According to r²SCAN, NaCu3O2 (Ibam, No. 72) has a CBM effective mass of 1.37 m0.

According to r²SCAN, In2(CN2)3 (C2/m, No. 12) has a CBM effective mass of 0.97 m0.

At the r²SCAN level, MgCN2 (R-3m, No. 166) shows a CBM effective mass of 0.95 m0.

According to r2SCAN+rVV10, 1T-Lu2CCl2 (P-3m1) has a CBM effective mass of 0.46 m0.

According to r2SCAN+rVV10, HgZnGeSe4 (I-4) has a CBM effective mass of 0.14 m0.

At the r2SCAN+rVV10 level, Sn3(BO3)2 (R-3c, No. 167) shows a CBM effective mass of 1.87 m0.

According to r2SCAN+rVV10, alpha-ZrNI (Pmmn, No. 59) has a CBM effective mass of 0.47 m0.

At the r²SCAN level, CaMn2Bi2 (P21/m) shows a CBM effective mass of 0.93 m0.

At the r²SCAN level, SrAgP (P63/mmc, No. 194) shows a CBM effective mass of 0.53 m0.

At the r²SCAN level, AlCr3N4 (Pm-3m, No. 221) shows a CBM effective mass of 0.28 m0.

At the r²SCAN level, BaSrHfSnO6 (F-43m, No. 216) shows a CBM effective mass of 0.38 m0.

According to r²SCAN, Sn2TeI2 (R-3m, No. 166) has a CBM effective mass of 0.29 m0.

According to PBE, In3VSe4 (I-43m, No. 217) has a CBM effective mass of 1.84 m0.

According to r2SCAN+rVV10, Tl2NiSiS4 (I4/mcm, No. 140) has a CBM effective mass of 0.36 m0.

According to r²SCAN, Sr2ZnP2 (Pmmn, No. 59) has a CBM effective mass of 0.30 m0.

At the r²SCAN level, PbAl2O4 (Ama2) shows a CBM effective mass of 1.03 m0.